First-principles data

rutile GeO2 (110) surface after fluorination (5.6 × 10¹⁴ terminal and 5.6 × 10¹⁴ bridging F atoms/cm²), surface F atom (bonded to Ge; level with the surface's top heavy atom; one of 6 alike)
functional: r²SCAN+rVV10
bond length F-Ge: 1.72 Å

α-cristobalite SiO2(101) with 4.9 single silanols per nm², F atom (in F3Ge; bonded to Ge; one of 3 alike) of reacted GeF4 (split into F3GeHO (with OH from the slab, with no bond to the surface) and F (on Si)), coverage 0.61 per nm²
functional: r²SCAN+rVV10
remark: other products may be lower
bond length F-Ge: 1.70 Å
height above the adsorbate-free surface's top heavy atom: 2.0 Å